Formula; System; Theory; Result
tetragonal TiPbO3; (110) slab, top layer a half-occupied layer of O, then PbTiO; r2SCAN; surface energy σ 1.06 J/m2
4H-SiC; pair made of a nitrogen-on-carbon substitution and a fluorine interstitial defect; HSE06; "charge-state transition level (0/2+) referenced to the VBM 0.41 eV; charge-state transition level (0/2+) under the CBM 2.73 eV"